When an O atom (bonded to 3 In and 1 Zn at 2.03 to 2.26 Å) in a-InGaZnO4 (low density, 5.24 g/cc) (sample 5, generated by quenching, no defect introduced) is calculated with r2SCAN with semicore states (remark: such values missed their lab check; a learned potential made the glass), the C_Q(¹⁷O) is -2.58 MHz.